First-principles data

Cu₄STe₅Zr₂ (Cm); DFT-PBEsol; mixing energy relative to Cu₂ZrTe₃ and Cu₂ZrS₃ in the C2/m structure: -2.872 meV per atom